| crystal | space group | system | method | result |
|---|---|---|---|---|
| monoclinic EuCu2Sn2 | C2/m, monoclinic | (100)-oriented surface, top layer a half layer of Eu, then Sn | r²SCAN | outward relaxation of surface Eu atoms relative to the slab center -0.46 Å |
| SrRh2Ga2 | Fddd | (111) surface, ending in Sr over Ga | r²SCAN | outward relaxation of surface Sr atoms relative to the slab center -0.19 Å |
| Heusler Ru2TiSn | Fm-3m, cubic | (111)-oriented surface, top layer a half layer of Ti, then Ru | r²SCAN | outward relaxation of surface Ti atoms relative to the slab center -0.34 Å |
| Ag2BeSnS4 | I-4 | (100) surface, ending in S over S | r²SCAN | outward relaxation of surface S atoms relative to the slab center 0.13 Å |
| Y2Rh3Ge5 | Ibam | (101) surface, ending in Rh over Ge | r²SCAN | outward relaxation of surface Rh atoms relative to the slab center -0.40 Å |
| tetragonal calcium pernitride (CaN2) | I4/mmm, tetragonal | (101)-oriented surface, top layer a half layer of N, then a half layer of N and Ca | r²SCAN | outward relaxation of surface N atoms relative to the slab center -0.22 Å |
| NpGa2 | P6/mmm | (10-10) surface, ending in Ga over Np | r²SCAN | outward relaxation of surface Ga atoms relative to the slab center 0.09 Å |
| orthorhombic Ca2ZrO4 | Pbam, orthorhombic | (110)-oriented surface, top layer Ca, then O | r²SCAN | outward relaxation of surface Ca atoms relative to the slab center -0.28 Å |
| Cs3PuO4(OH)2·3H2O | C2/c | (111) surface, ending in H (out of OH) over O (out of OH), H (out of OH), CsH, H, O (out of OH) and H | r²SCAN | outward relaxation of surface H atoms relative to the slab center -0.53 Å |
| rhombohedral Ca10Al6Ge9 | R-3m, rhombohedral | (11-20)-oriented surface, top layer Ca, then Ge | r²SCAN | outward relaxation of surface Ca atoms relative to the slab center -0.44 Å |
| wurtzite cuprous hydride | - | (10-10)-oriented surface, top layer CuH, then CuH | r²SCAN | outward relaxation of surface Cu atoms relative to the slab center -0.41 Å; outward relaxation of surface H atoms relative to the slab center 0.16 Å |
| cubic ordered Hg0.125Cd0.875Te | F-43m, cubic | (110)-oriented surface, top layer a half layer of Cd4Te4, then HgCd3Te4 | r2SCAN+rVV10 | outward relaxation of surface Te atoms relative to the slab center 0.18 Å; outward relaxation of surface Cd atoms relative to the slab center -0.65 Å |
| CuPt-ordered Ga2AsP | R3m | (11-20) surface, ending in Ga2AsP over Ga2AsP | r²SCAN | outward relaxation of surface Ga atoms relative to the slab center -0.43 Å; outward relaxation of surface As atoms relative to the slab center 0.32 Å; outward relaxation of surface P atoms relative to the slab center 0.10 Å |
| CoSn(BO3)2 | R-3 | (01-12) surface, ending in half a plane of B2O2 over 2 O | r2SCAN+U | outward relaxation of surface O atoms relative to the slab center -0.16 Å; outward relaxation of surface B atoms relative to the slab center -0.57 Å |
| monoclinic BaCaCrF7 | P2/c, monoclinic | (010)-oriented surface, top layer a half layer of F, then 2 F | r2SCAN+U | outward relaxation of surface F atoms relative to the slab center -0.10 Å |
| monoclinic V7S12 | C2/m, monoclinic | (001)-oriented surface, top layer 3 S, then 3 V, 3 S and V | r2SCAN+rVV10 | outward relaxation of surface S atoms relative to the slab center 0.01 Å |
| NdRuAsO | P4/nmm | (100) surface, ending in NdRuAsO over NdRuAsO | r²SCAN | outward relaxation of surface Nd atoms relative to the slab center -0.16 Å; outward relaxation of surface Ru atoms relative to the slab center -0.13 Å; outward relaxation of surface As atoms relative to the slab center 0.05 Å; outward relaxation of surface O atoms relative to the slab center -0.02 Å |
| orthorhombic C3H9F6N3O2V2 | P2221, orthorhombic | (010)-oriented surface, top layer 2 H, then HC2 (out of H4C2), a half layer of H, a half layer of N, a half layer of H, 2 N, 3 H (out of H4C2), 2 F, C and 2 F | r2SCAN+U+rVV10 | outward relaxation of surface H atoms relative to the slab center -0.07 Å |
| La2MgPtO6 | P21/c | (010) surface, ending in 2 O over La | r²SCAN | outward relaxation of surface O atoms relative to the slab center -0.24 Å |
| cubic Ba2Ir3O9 | I23, cubic | (100)-oriented surface, top layer a half layer of Ba, then a half layer of O, a half layer of O, a half layer of Ba and IrO2 | r²SCAN | outward relaxation of surface Ba atoms relative to the slab center -0.25 Å |
| orthorhombic Mg6In5Sn | Immm, orthorhombic | (100)-oriented surface, top layer Mg6In5Sn, then Mg6In5Sn | r²SCAN | outward relaxation of surface In atoms relative to the slab center 0.11 Å; outward relaxation of surface Mg atoms relative to the slab center 0.03 Å; outward relaxation of surface Sn atoms relative to the slab center 0.01 Å |
| tetragonal RbNaO | P4/nmm, tetragonal | (100)-oriented surface, top layer RbNaO, then RbNaO | r²SCAN | outward relaxation of surface Rb atoms relative to the slab center 0.05 Å; outward relaxation of surface Na atoms relative to the slab center 0.18 Å; outward relaxation of surface O atoms relative to the slab center -0.25 Å |
| orthorhombic Na5VO5 | Pbcm, orthorhombic | (111)-oriented surface, top layer a half layer of Na4O2, then 2 Na | r²SCAN | outward relaxation of surface O atoms relative to the slab center -0.10 Å; outward relaxation of surface Na atoms relative to the slab center -0.09 Å |
| orthorhombic scandium orthovanadate (ScVO4) | Cmcm, orthorhombic | (010)-oriented surface, top layer a half layer of Sc, then 2 O | r²SCAN | outward relaxation of surface Sc atoms relative to the slab center -1.48 Å |
| rhombohedral Pt2Te3 | R-3m, rhombohedral | (0001)-oriented surface, top layer Te, then Pt, Te and Te | r2SCAN+rVV10 | outward relaxation of surface Te atoms relative to the slab center 0.04 Å |
| cubic ordered Cd0.75Zn0.25Se | P-43m, cubic | (100)-oriented surface, top layer a half layer of Cd, then 2 Se | r2SCAN+rVV10 | outward relaxation of surface Cd atoms relative to the slab center -1.32 Å |
| monoclinic La6SiSe3S2 | C2/m, monoclinic | (11-2)-oriented surface, top layer La6SiSe3S2, then La6SiSe3S2 | r2SCAN+rVV10 | outward relaxation of surface Se atoms relative to the slab center 0.11 Å; outward relaxation of surface S atoms relative to the slab center 0.00 Å; outward relaxation of surface Si atoms relative to the slab center 0.08 Å |
| Y6Mg5Bi | Immm | (100) surface, ending in Y6Mg5Bi over Y6Mg5Bi | r²SCAN | outward relaxation of surface Y atoms relative to the slab center -0.15 Å; outward relaxation of surface Bi atoms relative to the slab center 0.18 Å |
| hexagonal CaGa2 | P63/mmc, hexagonal | (10-10)-oriented surface, top layer a half layer of Ca, then Ga | r²SCAN | outward relaxation of surface Ca atoms relative to the slab center -0.26 Å |
| tetragonal BaMg12 | I4/mmm, tetragonal | (110)-oriented surface, top layer a half layer of BaMg2, then 2 Mg | r²SCAN | outward relaxation of surface Ba atoms relative to the slab center -0.03 Å; outward relaxation of surface Mg atoms relative to the slab center -0.08 Å |
| LaPdAuGe2 | P4/nmm | (100) surface, ending in LaPdAuGe2 over LaPdAuGe2 | r²SCAN | outward relaxation of surface La atoms relative to the slab center -0.15 Å; outward relaxation of surface Pd atoms relative to the slab center 0.01 Å; outward relaxation of surface Au atoms relative to the slab center 0.02 Å; outward relaxation of surface Ge atoms relative to the slab center 0.08 Å |
| rhombohedral GaSiSe | R-3m, rhombohedral | (0001)-oriented surface, top layer Se, then Ga | r2SCAN+rVV10 | outward relaxation of surface Se atoms relative to the slab center 0.00 Å |